Calculated properties

According to WC, a freestanding sheet of Bi1 Sb1 Sc2 Se4 Te2 (under an in-plane biaxial strain of -1%) (remark: doubtful) has an ionization potential of 4.32 eV.
According to PBE, a freestanding sheet of ordered Hg0.5Zn0.5Br2 (in the unit cell of HgZnCl4) has an ionization potential of 6.58 eV.
According to WC, a freestanding sheet of arsenic triiodide (under an in-plane biaxial strain of +0.5%) has an ionization potential of 6.16 eV.
According to PBEsol, a sheet of WSSe (-0.75% biaxial strain in its plane) (remark: doubtful) has an ionization potential of 5.79 eV.
According to PBE, a freestanding sheet of Mo2 Re2 S10 W1 has an ionization potential of 4.72 eV.
According to LDA, a freestanding sheet of GST124 (in the unit cell of SnSb2Te4) has an ionization potential of 5.12 eV.
According to PBEsol, a freestanding sheet of Bi1 Sb1 Se2 Te1 (+1% uniaxial strain along the shortest lattice vector) has an ionization potential of 5.60 eV.
According to LDA, a sheet of WMoS4 has an ionization potential of 6.04 eV.